DFT results

We ran DFT (r2SCAN) on Rb2Ti6O13 (C2/m, No. 12) (for T = 300 K) and found that its median group velocity of heat-carrying phonons along the direction of lowest thermal conductivity is 2.2 km/s and its median phonon lifetime (heat-carrying modes, minimum-κ direction) is 9.8 ps.
We ran r2SCAN + spin-orbit coupling on electrons in HfZrO4 (P21) and found that its highest power factor normalised by the relaxation time at 300 K is 22 ×10¹⁰ W/(m K² s), its highest power factor normalised by the relaxation time at 600 K is 38 ×10¹⁰ W/(m K² s) and its highest power factor normalised by the relaxation time at 900 K is 45 ×10¹⁰ W/(m K² s).
We ran DFT (r2SCAN) on Ba2Ag2TeSeF2 (P4mm, No. 99) and found that its maximum longitudinal piezoelectric stress coefficient is 0.00 C/m2, its effective d_33 along the optimum direction is 1.4 pC/N, its maximum shear piezoelectric charge constant is 1.7 pC/N, its hydrostatic piezoelectric strain coefficient (magnitude) is 0.4 pC/N, its largest longitudinal piezoelectric voltage constant is 11.9 mV m/N and its highest electromechanical coupling constant K² (thickness mode) is 0.0 %.
When Er4YAl15 (R-3m, No. 166) is calculated with DFT (r2SCAN), the mean phonon frequency ⟨ω⟩ for Er atoms is 125 1/cm, the mean phonon frequency ⟨ω⟩ for Y atoms is 168 1/cm and the mean phonon frequency ⟨ω⟩ for Al atoms is 239 1/cm.
We ran r2SCAN + spin-orbit coupling on Au4SnP10 (R3m) (remark: The undoped crystal's own electrons and holes change the coefficient by 10 μV/K or more up to 10²⁰ per cm³ at 300 K, up to 10²⁰ at 600 K and up to 10²¹ at 900 K, and the second set's often at heavier doping and lower temperature too. Those values, of which some even have their sign reversed, hang on the overlap, and on giving electrons and holes the same relaxation time. r2SCAN can close a real gap. HSE06 gives these bands no gap) and found that its thermoelectric power of the undoped crystal parallel to the a axis at 300 K is 7 μV/K, its thermoelectric power of the undoped crystal parallel to the a axis at 600 K is 6 μV/K, its thermoelectric power of the undoped crystal parallel to the a axis at 900 K is -4 μV/K, its undoped c-axis Seebeck coefficient at 300 K is -15 μV/K, its undoped c-axis Seebeck coefficient at 600 K is -32 μV/K and its undoped c-axis Seebeck coefficient at 900 K is -50 μV/K.
We ran HSE06 + spin-orbit coupling on CB electrons in Bi2MgSe4 (R-3m, No. 166) and found that its (PF/τ)_max (600 K, abs(S) ≥ 100 μV/K) is 4.9 ×10¹⁰ W/(m K² s) and its (PF/τ)_max (900 K, abs(S) ≥ 100 μV/K) is 8.0 ×10¹⁰ W/(m K² s).
We ran r2SCAN and r2SCAN+rVV10 on In4SiS4 (Cc) (remark: signs depend on the cell's orientation) and found that its 11 component of the linear electro-optic tensor r is -8.62 pm/V, its 31 component of the linear electro-optic tensor r is -7.26 pm/V, its 33 component of the linear electro-optic tensor r is -6.54 pm/V, its 21 component of the linear electro-optic tensor r is -3.81 pm/V, its 53 component of the linear electro-optic tensor r is -3.14 pm/V and its 42 component of the linear electro-optic tensor r is -1.61 pm/V.
When Cu3VTeS3 (R3m, No. 160) is calculated with r2SCAN + spin-orbit coupling (remark: The undoped crystal's own electrons and holes change the coefficient by 10 μV/K or more up to 10¹⁸ per cm³ at 900 K, and the second set's often at heavier doping and lower temperature too. Those values hang on the gap, and on giving electrons and holes the same relaxation time. r2SCAN usually makes a gap too narrow. HSE06 gives these bands a gap of 1.56 eV), the intrinsic σ/τ along the a axis at 600 K is 0.0017 ×10¹⁸ per Ω m s, the intrinsic σ/τ along the a axis at 900 K is 0.058 ×10¹⁸ per Ω m s, the conductivity-to-relaxation-time ratio (undoped, c direction, 600 K) is 0.0019 ×10¹⁸ per Ω m s and the conductivity-to-relaxation-time ratio (undoped, c direction, 900 K) is 0.060 ×10¹⁸ per Ω m s.